{"compound": "the reaction CHC(CH)O* → CHC(C)O* + H* on Ru(10-15)", "method": "rev-vdW-DF2", "d(C–H) at the transition state for the bond being cleaved [Å]": 1.53, "ν‡ (magnitude of the imaginary frequency, fixed slab) [1/cm]": 773, "Q_ads^TS (Bader, net) [e]": -1.26, "ZPE correction to E_a,fwd [eV]": -0.16}
{"compound": "Rh(110) substrate with a pseudomorphic Fe coating", "method": "RPBE", "remark": "the same calculation in r2SCAN+rVV10 missed its lab check on wetting", "ΔE per atom for adding monolayer 1 from unstrained bulk metal (< 0 for wetting) [eV]": -0.24, "energy cost per atom of growing monolayer 2 from strain-free bulk metal [eV]": 0.29, "energy cost per atom of growing monolayer 3 from strain-free bulk metal [eV]": -0.02, "change in surface energy on adding the first monolayer, relative to the bulk metal [J m⁻²]": -0.36, "first-layer binding energy per atom with respect to isolated gas-phase atoms (positive if bound) [eV]": 4.51, "energy per atom to bury the first monolayer beneath the top substrate layer [eV]": 0.04}
{"compound": "amorphous HfO2 with 6.7 OH per nm²", "system": "reaction [C6H5S]* + HfCp(NMe2)3 → NMe2* + [C6H5S]Hf(C5H5)(NMe2)2 (HfCp(NMe2)3 = (cyclopentadienyl)tris(dimethylamido)hafnium) at a full inhibitor layer of benzenethiol (bound by PhSH + OH* → C6H5S* + H2O; 4.2 per nm²), 1.19 nm² cell", "method": "r2SCAN+rVV10", "remark": "not checked against measurements; one patch of a glass that a learned potential made", "reaction energy from the separated reactants to the adsorbed products [eV]": -0.70, "ΔE_rxn (separated reactants → separated products) [eV]": 0.09}
{"compound": "gallium mononitride (GaN)", "system": "point defect Au(Ga), in its lowest form at each charge", "method": "HSE", "remark": "not checked against measurements", "relaxation volume (charge state -1, electron reservoir at the VBM) [Å^3]": 8.5, "trace of the relaxation volume tensor for q = -1, E_F at the CBM [Å^3]": 2.4, "linear strain dependence of the formation energy under in-plane biaxial tension on (001), defect charge -1, Fermi level pinned at the valence band edge [meV/%]": -183, "strain sensitivity of the charged-state formation energy at the VBM, q = -1, uniaxial tensile stress along [100], signed per unit tensile strain [meV/%]": -62}
{"compound": "vapor-phase oxidative addition (OA) step RhCl(CO)2 + NH3 → RhH(NH2)Cl(CO)2", "method": "ωB97X-D3(BJ)", "r(N···H) in the product (cleaved bond) [Å]": 2.75, "product Mayer bond order for the broken nitrogen–hydrogen bond": 0.04, "length of the newly formed Rh–N bond in the product [Å]": 1.93, "Rh-N Mayer BO (bond formed, product)": 1.00, "length of the newly formed Rh–H bond in the product [Å]": 1.51, "Rh-H Mayer BO (bond formed, product)": 0.91}
{"compound": "the gas-phase reaction VCl4 + NH3 → VCl3(NH2) + HCl", "method": "r2SCAN-D4//PBE0-D3(BJ)", "remark": "not checked against measurements", "enthalpy of reaction at 298 K [kJ mol⁻¹]": 35.0}
{"compound": "monoclinic zirconium(IV) oxide", "space_group": "P21/c", "system": "point defect Au(Zr)", "method": "HSE", "remark": "a charge may not be stable", "zero-phonon transition energy for hole capture by the q = -2 defect [eV]": 3.30, "lattice reorganization energy λ (h⁺ capture, initial q = -2) [eV]": 1.28, "mean phonon energy of the q → q + 1 hole-capture transition with q = -2 [meV]": 65, "Huang–Rhys factor S (lower bound, hole capture, q = -2)": 19.6, "classical activation energy for non-radiative capture of a hole by the defect with charge -2 [eV]": 0.80, "luminescence band maximum for radiative capture of a hole by the defect with charge -2 [eV]": 2.02}
{"compound": "metathesis reaction NiCl2 + BH3 → NiHCl + BH2Cl in the gas phase", "method": "PW6B95-D3(BJ)//ωB97X-D3(BJ)", "remark": "not checked against measurements", "ΔH_rxn at 298 K [kJ mol⁻¹]": 46.9}
{"compound": "dissociation of SiClOC(CH3)(CHC(CH3)(O))* into acac* and SiCl* on Si-terminated CoSi2(111)", "system": "acac: acetylacetonate", "method": "rev-vdW-DF2", "d(O–Si) at the transition state for the bond being cleaved [Å]": 2.62, "ν‡ (magnitude of the imaginary frequency, fixed slab) [1/cm]": 87, "Q_ads^TS (Bader, net) [e]": -1.76, "ZPE correction to E_a,fwd [eV]": -0.03}
{"compound": "amorphous indium zinc oxide with an atomic In:Zn ratio of 5:1", "system": "In atom (bonded to 4 O; 3.43 Å from the defect) at interstitial H (charge +1; as a hydroxyl; nearest metals In at 2.6 Å, In at 2.7 Å, In at 2.9 Å, In at 3.0 Å and In at 3.2 Å)", "method": "LAK on r2SCAN geometries", "remark": "such values missed their lab check, which had only other elements; a learned potential made the glass", "quadrupole coupling constant C_Q of ¹¹⁵In [MHz]": -163}
{"compound": "Si(100)-(2×1), with one H on each dimer atom", "system": "reaction Si-H* + Hf(MeCp)2Me(OMe) → Si-Hf(MeCp)2Me* + MeOH (Hf(MeCp)2Me(OMe) = methoxo(methyl)bis(methylcyclopentadienyl)hafnium), 1.18 nm² cell, gas at 10 Pa", "method": "transition-state theory on optB88-vdW//r2SCAN+rVV10", "remark": "r2SCAN+rVV10 missed its lab check on sticking probabilities; a lower path may exist; the saddle may be that of another motion; with estimated vibrations", "base-10 logarithm of the unimolecular rate constant from the adsorbed state in s⁻¹ at 250 °C": -3.4}
{"compound": "low quartz (silicon(IV) oxide)", "system": "(B(Si) + Ga(Si)) complex, charge -1, spin 1/2, about C1 symmetry, nucleus: B with 4 O at 1.43 to 1.53 Å, part of the defect, 1.53 Å from the atom with the most spin", "method": "r2SCAN on HSE06 geometries", "¹¹B quadrupolar coupling constant C_Q [MHz]": 0.89, "local spin population from Voronoi analysis [electrons]": -0.016}
{"compound": "fluorine substituting for oxygen in amorphous indium gallium zinc oxide (In:Ga:Zn = 1:2:1)", "system": "at an O site originally bonded to Ga at 1.86 Å, In at 2.06 Å, In at 2.16 Å", "method": "HSE", "remark": "a learned potential made the glass; not checked against measurements; one site in one model; may include the glass's own relaxation; the ion has left its site, so it's more like an interstitial near a neutral vacancy", "(-/+) CTL below the CBM [eV]": -0.24}
{"compound": "near-interfacial oxygen vacancy in the Si4O5N2/Si(001) system", "system": "2.8 Å into the amorphous Si4O5N2 from interface 1, at a site bonded to 2 Si, Fermi level at the VBM of Si, against O2 molecules", "method": "r²SCAN", "remark": "one site in one model; includes a wider rearrangement of the stack; not converged with the cell's size; not checked against measurements", "ΔE_f, charge state 0 [eV]": 5.95}
{"compound": "hydrogenated a-SiC containing 42 atom % H (Si40C44H60 supercell)", "system": "one Xe atom, at one cell's bottleneck, centred 1.04 Å from the nearest atom of the undisturbed glass, closest contact Xe to H 2.36 Å, at the transition state", "method": "r2SCAN+rVV10", "remark": "the glass is a bond-switching model; the top is approximate, as no saddle converged", "highest harmonic normal-mode frequency of the gas species with the glass network fixed [1/cm]": 160, "2nd highest harmonic frequency of the guest (host atoms fixed) [1/cm]": 140}
{"compound": "rutile TiO2", "system": "(100) film strained 50% of the way to the lattice of IrO2, space group P42nm, the ideal rutile cell's axes", "method": "DFT-LDA", "remark": "not checked against measurements; functionals give different space groups", "cell length a [Å]": 4.506, "b-axis length [Å]": 4.496, "lattice parameter c [Å]": 3.029, "volume per f.u. [Å^3]": 30.68}
{"compound": "zinc-blende Ge0.5Si0.5", "system": "point defect Ru(Ge)", "method": "HSE", "remark": "less sure for a partly filled d or f shell", "(-/0) CTL above the VBM [eV]": 0.91, "(-/0) CTL below the CBM [eV]": 0.18}
{"compound": "vertical heterostructure of bottom MoS2 (AbA), middle WS2 (BcB) and top MoS2 (CbC) monolayers", "system": "sites lettered from the bottom, anions in capitals, strained to a common lattice", "method": "DFT-LDA", "remark": "not checked against measurements", "perpendicular separation of neighbouring atomic planes across the gap between layers 1 and 2 from the bottom [Å]": 2.921, "perpendicular separation of neighbouring atomic planes across the gap between layers 2 and 3 from the bottom [Å]": 2.934}
{"compound": "CH3CH2CH3 adsorbed on Si-terminated C49-TiSi2(021) (axes a < c < b)", "method": "RPBE//rev-vdW-DF2", "remark": "the same calculation in rev-vdW-DF2 missed its lab check", "energy of adsorption (negative = exothermic) [eV]": 0.14, "energy of formation from CH4(g) and H2(g) [eV]": 1.74}
{"compound": "scandium-doped wurtzite AlN (41.7% of cation sites)", "system": "stress-free, one quasi-random Al28Sc20N48 cell, lowest unconstrained path found for polarization reversal in 48 formula units", "method": "r2SCAN+rVV10", "saddle-point volume per cation site [Å^3]": 22.57, "saddle-point c/a ratio": 1.278, "calculated band gap E_g (at the transition state) [eV]": 1.77}
{"compound": "β-Si3N4(0001) (clean surface)", "system": "etch step *NH + HCl(g) → Cl (on 1 Si) + *NH-H (HCl splitting its H-Cl bond; once the site has reacted with 1 HCl), 1.50 nm² cell", "method": "HSE06-D3(BJ)//r2SCAN+rVV10", "remark": "not checked against measurements; the surface is metastable, as it has a lower form", "adsorption energy of the pre-reaction complex (negative if exothermic) [eV]": -0.80, "product energy minus the sum of the isolated reactant energies [eV]": -2.15}
{"compound": "isolated slab with 7 metal-atom layers built from bulk P21/c Hf0.5Zr0.5O2 in the (010) orientation", "system": "Hf and Zr in alternate planes, bare", "method": "r2SCAN on r2SCAN+rVV10 geometries", "remark": "not checked against measurements", "surface energy per unit area (mean of both faces) [J m⁻²]": 1.50, "relative energy ΔE referenced to monoclinic P21/c bulk [meV per cation]": 354.1, "size of the vacuum-level shift from one face to the other [eV]": 0.02}
{"compound": "Ir(111) with one fcc-bound O atom per four top-layer Ir atoms (2×2 periodicity)", "system": "C atom (in CH3In; bonded to 3 H and In) of reacted InMe3 (split into CH3In (on Ir) and 2 × CH3 (on Ir)), coverage 0.98 per nm²", "method": "r2SCAN ΔSCF on r2SCAN+rVV10 geometries", "remark": "its lab check passed, but had no case like this; other products may be lower", "C 1s binding energy (referenced to the Fermi level, calibrated to one measured line) [eV]": 283.82}
{"compound": "isolated Rh adatom on Rh(111)", "method": "r2SCAN+rVV10", "remark": "this method missed its lab check on barriers; functionals disagree on its spin; the slab's magnetism may be an artefact", "E_a for hopping along the fast-diffusion direction [eV]": 0.134}
{"compound": "NbRh", "space_group": "Pmma", "system": "r2SCAN structure, axes b < c < a", "method": "HSE06 + Boltzmann transport with a constant mean free path", "remark": "the same calculation in r2SCAN missed its lab check", "295 K Hall concentration (unsigned, from the mean Hall coefficient) [×10²² cm⁻³]": 5.16, "Hall-effect mobility at 295 K per nm of carrier mean free path [cm2/V·s]": 1.44}
{"compound": "Si36O75H6 model of amorphous SiO2 with a 1:6 OH-to-Si ratio", "system": "reaction Si-OH + HF → Si-F + H2O of one molecule with one Si-OH bond, at one 1.62 Å bond picked for a low transition state, with the attacked Si bonded to 4 O, and the leaving O to 1 H and 1 Si at an angle of 122° to the bond", "method": "transition-state theory on r2SCAN+rVV10", "remark": "not checked against measurements; the glass is a bond-switching model; may be several orders of magnitude too high; the highest of 2 saddles; no tunnelling or back reaction", "base-10 logarithm of the unimolecular rate constant in s⁻¹ for reaction of the pre-reactive complex at 25 °C": -3.1}
{"compound": "GaN, layered hexagonal, buckling suppressed by constraint, cation-site dopants Zn (16.7%) and Zr (16.7%)", "system": "stress-free, one quasi-random Ga32Zn8Zr8N48 cell", "method": "r2SCAN+rVV10", "average AIM (Bader) charge of Ga [e]": 1.68, "average AIM (Bader) charge of Zn [e]": 1.13, "average AIM (Bader) charge of Zr [e]": 2.32, "average AIM (Bader) charge of N [e]": -1.70}
{"compound": "clean TiN(100) surface", "system": "reaction Ru(chd)(CO)3 → C9H7O3Ru* + H* (by C-H scission, on the surface's metal atoms; Ru(chd)(CO)3 = tricarbonyl(1,3-cyclohexadiene)ruthenium) at a full inhibitor layer of butylphosphonic acid (bound by BuPO3H2 → PC4H10O3* + ½ H2; 5.6 per nm²), 1.78 nm² cell, gas at 10 Pa", "method": "transition-state theory on optB88-vdW//r2SCAN+rVV10", "remark": "not checked against measurements; a surface atom is drawn up, over an unknown barrier; from a constrained structure, not a true saddle; its electronic state is in doubt; with estimated vibrations", "base-10 logarithm of the unimolecular rate constant from the adsorbed state in s⁻¹ at 250 °C": -79.6}
{"compound": "isolated neutral Al–Sc atom pair", "system": "lowest electronic state found, spin-unrestricted", "method": "scalar-relativistic ωB97M-V", "remark": "unlike r2SCAN's", "net unpaired electron count at an internuclear distance of 1.1 Å": 0.00, "net unpaired electron count at an internuclear distance of 1.8 Å": 0.00, "net unpaired electron count at an internuclear distance of 2 Å": 4}
{"compound": "bare copper(111)", "system": "reaction Mo(cht)(CO)3 → Mo(cht)(CO)2* + CO* (Mo(cht)(CO)3 = tricarbonyl(cycloheptatriene)molybdenum), 0.88 nm² cell", "method": "RPBE//r2SCAN+rVV10", "remark": "r2SCAN+rVV10 missed its lab check on barriers; a higher saddle may lie on the way", "energy of the transition state with respect to the separated reactants [eV]": 1.91}
{"compound": "a-InGaZnO (In:Ga:Zn = 4:1:1)", "system": "In atom (bonded to 6 O at 2.11 to 2.30 Å), defect-free, quenched sample 2", "method": "LAK on r2SCAN geometries", "remark": "such values missed their lab check, which had only other elements; a learned potential made the glass", "quadrupole coupling constant C_Q of ¹¹⁵In [MHz]": -141}
{"compound": "a stack of amorphous ZrO2 between TiN(001) electrodes with 5.2 more O per nm²", "system": "interface 2", "method": "LAK", "remark": "one small model of the interface; the same calculation in HSE06 failed its lab check on electron barriers", "p-type SBH, E_F − E_VBM(oxide) [eV]": 2.48}